DFT results

DFT (PBEsol) gives a (001)-oriented surface of molybdenum disilicide (MoSi₂) (Pnma) (12.5-Å-thick slab) a theoretical electronic band gap of 0.00 eV.
SCAN+rVV10 gives the point defect Pb_{Ga} (site 2 of 2) in manganese gallate (MnGa₂O₄) (I4̄) (1 of 10 replaced) a net spin magnetic moment per cell of 24 Bohr magnetons and a largest single-site spin moment (m_max) of 4.448 Bohr magnetons.
r2SCAN meta-GGA predicts that In₂STe₂(100) surface (Imm2) (4.4-Å-thick slab) has a theoretical lowest direct bandgap of 1.962 eV.
r2SCAN meta-GGA gives the (100) surface of Sc4TiN4 (I4/m) (10.4 Å film) a mean NN distance of 2.091 Å, a film thickness (nucleus to nucleus) of 9.801 Å and a shortest interatomic contact of 1.953 Å.
r²SCAN+rVV10 gives the point defect C_{N} in VNCl₄ (P1̄) (1 of 6 replaced) a net spin magnetic moment per cell of 1 Bohr magnetons.
HSE06 hybrid DFT predicts that Mg₄CoRh₃Si₂ (Amm2) has a density of electronic states g(E) within roughly 0.4 eV on either side of the Fermi level of 0.327 states/eV per atom.
WC gives the neutral point defect Vac_{Ca} (next to 6 Au, 2 Ca and 6 Sn) in Ca₂Au₃Sn₂ (C2/m) (supercell size: 42 atoms) a density of electronic states g(E) within roughly 0.4 eV on either side of the Fermi level of 0.352 states/eV per atom.
TM predicts that Mn₃Fe₈Si₅ (Pm3̄m) has a magnetic moment of 0.56 μ_B/atom.
DFT (PBEsol) gives ScNi₈P₂(001) surface (C2/m) (6.7-Å-thick slab) a density of electronic states g(E) within roughly 0.2 eV on either side of the Fermi level of 0.643 states/eV per atom.
MS-PBEl gives IrCuB (Fdd2) a density of electronic states g(E) within roughly 0.4 eV on either side of the Fermi level of 0.228 states/eV per atom.
HSEsol gives an atomically thin sheet of mercuric iodide (HgI₂) an electron affinity (EA) of 4.05 eV.
DFT-LDA predicts that the (11-20) surface of InAl3N2As2 (P3m1) (9.1 Å film) (remark: doubtful: it includes the strain energy of another functional's geometry) has a surface energy γ of 0.45 J/m^2.
r2SCAN meta-GGA gives RbMgMnCl₆ (C2) (remark: doubtful) a hole conductivity effective mass (directional harmonic mean) of 9.130 m_e.
HSE06 hybrid DFT gives ZrRuPdGa(100) surface (I4̄m2) (8.4-Å-thick slab) a density of electronic states g(E) within roughly 0.2 eV on either side of the Fermi level of 0.418 states/eV per atom.
rVV10 predicts that the point defect In_{Ge} (site 1 of 5) in Sn₂Ge₆Se₇Te (Cm) (1 of 12 replaced) has a substitution energy of 0.04 eV.
PET-OMAD-S (machine-learned potential) gives ZrOsAs(101̄0) surface (P6̄2m) (11.3-Å-thick slab) a surface energy γ of 2.19 J/m^2.
HSE06 hybrid DFT predicts that Y₂ScAu₂(101) surface (P4/mbm) (11.8-Å-thick slab) (remark: doubtful: it includes the strain energy of another functional's geometry) has a surface energy γ of 1.19 J/m^2.
In experiments on undoped LuVO4 (I41/amd), the band gap is 3.8 eV (single crystal). DFT (PBEsol) gives the point defect Ge_{V} in scheelite-type lutetium orthovanadate (1 of 4 replaced) a theoretical width of the largest electronic gap close to E_F of 2.460 eV and a theoretical energy separation between the highest filled and lowest empty states of 0.000 eV.
r2SCAN meta-GGA predicts that In₂Al₂N₃P (Pm) has a lattice parameter a of 5.810 Å, a lattice parameter b of 3.444 Å and a c-axis length of 6.009 Å.
HSE06 hybrid DFT predicts that the point defect Si_{Sb} in CoNi₂Sb (P4/mmm) (1 of 8 replaced) has a substitution energy of -0.81 eV.
DFT (PBEsol) gives the (110) surface of Ba5Ag (P4/mmm) (8.8 Å film) a surface energy γ of 0.38 J/m^2.
PBEsol+DMFT predicts that a neutral Zn-on-Cu antisite in Ru2CuZn9 (P4/mmm) (48-atom cell) has a max. long-lived d moment (PM state) of 0.178 Bohr magnetons and a highest instantaneous on-site magnetic moment of the d electrons of 1.313 Bohr magnetons.
DFT (PBEsol) gives the neutral point defect Oᵢ in La₂PdCu₃As₄ (P4̄m2) (30-atom simulation cell, with respect to the elemental phases) an E_f of -1.87 eV.
As measured, AgBr (phase not stated) has a smallest direct gap of 4.44 eV (4.2 K, exciton peak plus binding energy, optical absorption). HSE06@PBE predicts that B1 silver bromide has a theoretical lowest direct bandgap of 3.611 eV.
HSE06 hybrid DFT predicts that the point defect P_{S} in MgCu₂SiS₂Se₂ (C2) (1 of 8 replaced) (remark: doubtful: it includes the strain energy of another functional's geometry) has a substitution energy of 2.02 eV.
r2SCAN meta-GGA gives Ni₂BiSbAs₂ (P2₁) a lattice parameter a of 6.074 Å, a lattice parameter b of 6.084 Å, a c-axis length of 6.077 Å, a ρ of 8.845 g/cc, a mean NN distance of 2.473 Å and a lattice angle β of the conventional cell of 91.42 deg.
MS-PBEl gives the neutral point defect Geᵢ in Sr₂Au₄ZnGe₃ (P4̄m2) (30-atom simulation cell, with respect to the elemental phases) (remark: doubtful: it includes the strain energy of another functional's geometry) an E_f of 2.13 eV.
rev-vdW-DF2 predicts that the point defect Au_{W} in tungsten diarsenide (WAs₂) (C2/m) (1 of 12 replaced) (remark: doubtful: it includes the strain energy of another functional's geometry) has a substitution energy of 1.46 eV.
DFT (PBEsol) gives La₂ZnVO₆(112̄0) surface (R3̄) (8.4-Å-thick slab) (remark: doubtful: the gap is so narrow that the bands may be crossed or inverted) a theoretical electronic band gap of 0.07 eV.
AM05 gives CoAl₃ (P6₃/mmc) a density of electronic states g(E) within roughly 0.4 eV on either side of the Fermi level of 0.234 states/eV per atom.
HSE06 hybrid DFT gives Pd₃Sb₂ (Ibam) a density of electronic states g(E) within roughly 0.4 eV on either side of the Fermi level of 0.316 states/eV per atom.
DFT (PBEsol) predicts that the neutral point defect Vac_{Cu} (site 1 of 2) in Cu₃Sn (I4/mmm) (Sn-rich limit, 32-atom supercell) (remark: doubtful) has an E_f of 0.22 eV.